* Li₂Mg₃PuO₆ in C2/m, No. 12: r²SCAN site-resolved magnetic moment (Pu) 3.53 μ_B
* TiCo₂Sn₂ in Pmmn, No. 59: r²SCAN site-resolved magnetic moment (Ti) -0.11 μ_B
* MnPd14Au in P4/mmm: r²SCAN site-resolved magnetic moment (Mn) 4.24 μ_B, site-resolved magnetic moment (Au) 0.05 μ_B
* MnNiRhAl in F-43m: r²SCAN site-resolved magnetic moment (Mn) 3.74 μ_B, site-resolved magnetic moment (Ni) 0.78 μ_B, site-resolved magnetic moment (Rh) 0.52 μ_B, site-resolved magnetic moment (Al) -0.04 μ_B
* AgVCl₅ in C2/c, No. 15: r²SCAN+U+rVV10 site-resolved magnetic moment (V) 0.91 μ_B
* CsTiGeI₆ in C2, No. 5: r²SCAN+U+rVV10 site-resolved magnetic moment (Ti) 0.96 μ_B
* Pa2VO6 in Pnnm: r²SCAN site-resolved magnetic moment (Pa) 0.16 μ_B, site-resolved magnetic moment (V) 1.94 μ_B
* Mn2CrVSe6 in R3: r²SCAN site-resolved magnetic moment (Cr) 3.04 μ_B, site-resolved magnetic moment (V) 2.00 μ_B
* PbNiIO₆ in P312, No. 149: r²SCAN site-resolved magnetic moment (Ni) 0.89 μ_B
* Rb₅NpF₉ in Cmc2₁, No. 36: r²SCAN+U site-resolved magnetic moment (Np) 2.62 μ_B
* Zr₃VFe₈ in R3m, No. 160: r²SCAN site-resolved magnetic moment (V) -2.42 μ_B
* SrPuI₄ in C2/m, No. 12: r²SCAN+rVV10 site-resolved magnetic moment (Pu) 5.61 μ_B
* NaLi₄Ag₃F₁₂ in Im3̄, No. 204: r²SCAN site-resolved magnetic moment (Ag) 0.37 μ_B, site-resolved magnetic moment (F) 0.07 μ_B
* Sc₈PtZn₂ in C2/m, No. 12: r²SCAN site-resolved magnetic moment (Pt) 0.03 μ_B
* WP₃O₉ in Cc, No. 9: r²SCAN+U site-resolved magnetic moment (W) 1.53 μ_B
* Y₅Zr₄Co₄ in I4/m, No. 87: r²SCAN site-resolved magnetic moment (Zr) -0.12 μ_B, site-resolved magnetic moment (Co) 1.35 μ_B
* V2MnFe in P4/mmm: r²SCAN site-resolved magnetic moment (V) -1.86 μ_B, site-resolved magnetic moment (Mn) 2.96 μ_B, site-resolved magnetic moment (Fe) 2.63 μ_B
* Ba6Co2ON6 in R-3: r²SCAN site-resolved magnetic moment (Ba) 0.03 μ_B, site-resolved magnetic moment (Co) 1.48 μ_B, site-resolved magnetic moment (O) 0.03 μ_B, site-resolved magnetic moment (N) 0.19 μ_B
* perovskite-type LuRh₃B: r²SCAN site-resolved magnetic moment (Rh) 0.15 μ_B
* Mn₃C in Pnma, No. 62: r²SCAN site-resolved magnetic moment (C) -0.10 μ_B
* hexagonal K₂CrF₆: r²SCAN+U site-resolved magnetic moment (Cr) 1.63 μ_B
* AcCoOsO₆ in P312, No. 149: r²SCAN+U site-resolved magnetic moment (Co) 0.04 μ_B, site-resolved magnetic moment (Os) 0.86 μ_B
* C₁₆H₃₄Cu₂N₈O₂PtS₄ in P1̄, No. 2: r²SCAN+rVV10 site-resolved magnetic moment (Cu) 0.64 μ_B, site-resolved magnetic moment (O) 0.08 μ_B
* NaAg2ZnBr6 in C2/c: r²SCAN+rVV10 site-resolved magnetic moment (Ag) 0.17 μ_B
* NaYbFeO₃ in C2/m, No. 12: r²SCAN+U site-resolved magnetic moment (Fe) 3.47 μ_B
* Ti₆GaC in R3̄, No. 148: r²SCAN site-resolved magnetic moment (Ti) 0.09 μ_B
* EuNiB3O7 in Cmme: r²SCAN+U site-resolved magnetic moment (Eu) 6.21 μ_B, site-resolved magnetic moment (Ni) 1.58 μ_B
* EuNbF₆ in R3̄m, No. 166: r²SCAN site-resolved magnetic moment (Eu) 6.59 μ_B, site-resolved magnetic moment (Nb) 0.60 μ_B
* CuFe₂O₄ in P4₁22, No. 91: r²SCAN+U site-resolved magnetic moment (Cu) 0.63 μ_B
* La3NiAl2O9 in P321: r²SCAN+U site-resolved magnetic moment (Ni) 1.16 μ_B
* In₃NpCl₆ in P2₁/c, No. 14: r²SCAN+U site-resolved magnetic moment (Np) 3.70 μ_B
* Y3ZrIn4 in P4/mmm: r²SCAN site-resolved magnetic moment (Zr) 0.49 μ_B